Ta3N5 in non-crystalline form, reaction Ta-N + HBr → Ta-Br + H-N of one molecule with one Ta-N bond, in the cleavage product of an individual 1.93 Å Ta–N bond chosen for a low-lying transition state, target Ta bearing 6 N, departing N shared by 2 Ta, bridging angle 145° / r2SCAN+rVV10 (remark: a learned potential made the glass; other bonds change too; the molecule falls apart with no barrier; the attacked bond doesn't fully break) / atoms-in-molecules (AIM) charge on the Ta undergoing attack: 2.59 e / atoms-in-molecules (AIM) net charge of the leaving nitrogen: -1.40 e / partial charge (Bader) on the molecule's Br: -0.55 e / net Bader charge on the transferring H: 0.38 e